Calculated properties

According to DFT (r2SCAN), a Si dangling bond (backed by two Si and one O) near the interface of Al2O3 on Si(001) (0.6 Å into the Si from interface 2, the lower (001) face of Si against Al2O3, total charge 0, reaction: Si• + HCl → Si-Cl + H) (remark: one path at one site in one model; the released atom ends up bonded, not free; an end point may not be fully relaxed; the path dips below its end; not checked against measurements) has an energy of the final state with respect to the neutral dangling bond plus free HCl of -0.55 eV.
According to RPBE, a Si• dangling bond, back-bonded to O, O and Ge, near the SiO2/Ge(001) interface (1.1 Å into the amorphous SiO2 from interface 2, total charge 0, reaction: Si• + HCl → Si-Cl + H) (remark: one path at one site in one model; the products have a lower arrangement; not checked against measurements) has an energy of the final state with respect to the neutral dangling bond plus free HCl of 1.43 eV.